DFT results

When GeSi$_3$O$_8$ (Cmmm, orthorhombic) (+1% biaxial strain parallel to (001), zero out-of-plane strain) is calculated with rigid-ion Morse (force field), the ΔE vs. the undeformed cell is 3.095 meV per atom and the half-trace of the in-plane stress tensor (compression negative) is 5.548 GPa.